First-principles data

According to HSE, a pair made of Zr-site Nb and a missing O atom (NbZr–VO) in monoclinic ZrO<sub>2</sub> (charge -1, spin 1, on the O site with 4 Zr at a mean 2.21 Å, about C1 symmetry, nucleus: Zr with 6 O at 2.08 to 2.20 Å, 3.31 Å from the atom with the most spin) (remark: hardly checked against measurements for such a metal; the isotropic part is numerically unsure by about 3 MHz; the isotropic part lacks core polarization) has a ⁹¹Zr hyperfine interaction tensor eigenvalue closest to zero of 6.14 MHz, a zirconium-91 principal hyperfine coupling (intermediate in magnitude) of 8.75 MHz and an A(⁹¹Zr) principal value (largest in magnitude) of 11.8 MHz.